Computed values

Formula	Symmetry	Functional	⟨d_NN⟩ (Ni site, 12-fold coordination) [Å]
Ti3Rh6Fe2Ni	No. 12	PBEsol	2.646
Pt5Ni7	Cm	PBEsol	2.580